First-principles data

warwickite-type MgFeO(BO3) | r2SCAN+U | compression modulus 156 GPa
orthorhombic Hf2Ni3As3 [Pnma] | r²SCAN | compression modulus 164 GPa
Mn3Fe2Ge3O12 [Ia-3d] | r2SCAN+U | compression modulus 145 GPa
orthorhombic LiCrVO4 [Imma] | r2SCAN+U | compression modulus 132 GPa
monoclinic CaCu3Mn2Ru2O12 [C2/m] | r²SCAN | compression modulus 217 GPa
tetragonal LaGa2Al2 [I4/mmm] | r²SCAN | compression modulus 78 GPa
SiS2 [Fd-3m] | r²SCAN | compression modulus 76 GPa
HfTi5N6 [C2/m] | r²SCAN | compression modulus 287 GPa
orthorhombic TiWB3 [Cmcm] | r²SCAN | compression modulus 305 GPa
tetragonal GaGe2As [I-42d] | r2SCAN+rVV10 | compression modulus 68 GPa
cubic In7AlSb8 [F-43m] | r2SCAN+rVV10 | compression modulus 47 GPa
zinc-blende GaP [F-43m] | r²SCAN | compression modulus 88 GPa [observed: bulk modulus = 88.8 GPa]